First-principles data

With HISS, we obtain for intermetallic LiZrNiIn [F4̄3m] a calculated max. energy gap near E_F of 0.772 eV and a calculated HOMO-LUMO gap of 0.772 eV.

With r²SCAN50, we obtain for a neutral K interstitial in K₂CdSnS₄ (potassium cadmium tin sulfide) [C2] (32 atoms per supercell) (remark: doubtful) a calculated max. energy gap near E_F of 3.024 eV. In experiments on undoped K2CdSnS4 (monoclinic), the band gap is 2.2 eV.

With AM05, we obtain for Sr-site Ba in Sr₂ScTaO₆ (strontium scandium tantalum oxide) [C2/m] (substituted fraction x = 1/6) a calculated max. energy gap near E_F of 3.298 eV and a calculated HOMO-LUMO gap of 3.298 eV.

With r2SCAN, we obtain for H substituting for O (site 4 of 5) in La2SiO5 [P21/c] (1 in 40) a calculated max. energy gap near E_F of 4.208 eV and a calculated HOMO-LUMO gap of 0.665 eV. As measured, La2SiO5 (P21/c) has an optical gap of 4.94 eV (undoped, indirect-allowed Tauc plot, diffuse reflectance).